Simulation summary

| Compound | System | Theory | Remark | log10 of the reaction frequency per molecule (s⁻¹) in 100 Pa of co-reactant at 200 °C | log10 of the reaction frequency per molecule (s⁻¹) in 100 Pa of co-reactant at 300 °C | log10 of the reaction frequency per molecule (s⁻¹) in 100 Pa of co-reactant at 400 °C |
|---|---|---|---|---|---|---|
| gas-phase reaction ZrEt4 + H2O → ZrEt3(OH) + C2H6 | - | transition-state theory on ωB97M(2)//PBE0-D3(BJ) | not checked against measurements; the reactants first form a complex; the barrier from the reactants' complex may be much higher | 3.4 | 3.1 | 2.9 |
| the gas-phase reaction W(NtBu)2(NMe2)2 + NH3 → W(NtBu)2(NH2)(NMe2) + HNMe2 | - | transition-state theory on r2SCAN-D4//PBE0-D3(BJ) | not checked against measurements; the barrier from the reactants' complex may be much higher | -3.3 | -2.4 | -1.8 |
| gas-phase reaction AlMeCl2 + H2O → AlMeCl(OH) + HCl | - | transition-state theory on r2SCAN-D4//ωB97M-V | not checked against measurements; the saddle lies below the separated products; the reactants first form a complex; the barrier from the reactants' complex may be much higher | 4.5 | 4.2 | 3.9 |
| gas-phase reaction WF4 + NH3 → WF3(NH2) + HF | - | transition-state theory on ωB97M(2)//PBE0-D3(BJ) | not checked against measurements; the barrier from the reactants' complex may be much higher | -4.3 | -3.0 | -2.1 |
| gas-phase reaction Ge(OMe)4 + NH3 → Ge(NH2)(OMe)3 + MeOH | - | transition-state theory on ωB97M-V//PBE0-D3(BJ) | not checked against measurements; the barrier from the reactants' complex may be much higher | -5.9 | -4.4 | -3.4 |
| gas-phase reaction Ge(OtBu)4 + H2S → Ge(OtBu)3(SH) + tBuOH | - | transition-state theory on r2SCAN-D4//PBE0-D3(BJ) | not checked against measurements; the barrier from the reactants' complex may be much higher | -8.3 | -6.5 | -5.1 |
| gas-phase reaction Ge(OEt)4 + H2O → Ge(OH)(OEt)3 + EtOH | - | transition-state theory on ωB97M-V//PBE0-D3(BJ) | not checked against measurements; the barrier from the reactants' complex may be much higher | -4.2 | -3.2 | -2.4 |
| gas-phase reaction AlMeCl2 + NH3 → AlCl2(NH2) + CH4 | - | transition-state theory on r2SCAN-D4//PBE0-D3(BJ) | not checked against measurements; the barrier from the reactants' complex may be much higher | 2.7 | 2.6 | 2.6 |
| gas-phase reaction HfBr4 + H2S → HfBr3(SH) + HBr | - | transition-state theory on ωB97M-V//PBE0-D3(BJ) | not checked against measurements; the barrier from the reactants' complex may be much higher | -4.7 | -3.3 | -2.3 |
| the gas-phase reaction HfEt4 + H2O → HfEt3(OH) + C2H6 | - | transition-state theory on PBE0-D3(BJ) | not checked against measurements; the reactants first form a complex; the barrier from the reactants' complex may be much higher | 3.3 | 3.0 | 2.8 |
| gas-phase reaction SiH3(NSi2H6) + NH3 → SiH3(NH2) + disilazane | NSi2H6: disilylamido | transition-state theory on ωB97M-V//PBE0-D3(BJ) | not checked against measurements; the barrier from the reactants' complex may be much higher | -11.2 | -8.8 | -7.1 |
| gas-phase reaction Co(acac)2 + H2 → CoH(acac) + Hacac | acac: acetylacetonato | transition-state theory on r2SCAN-D4//PBE0-D3(BJ) | not checked against measurements; the saddle lies below the separated products; oxidative addition wasn't searched | -8.6 | -5.4 | -3.9 |